First-principles data

formula & symmetry & functional & stacking period per layer in the parent crystal [Å] & minimum interlayer atom–atom distance [Å] \\
\hline
MoTeSe & P6$_{3}$mc, #186 & r²SCAN+rVV10 & 6.79 & 3.88 \\
P & Cmce, #64 & r²SCAN+rVV10 & 5.35 & 3.71 \\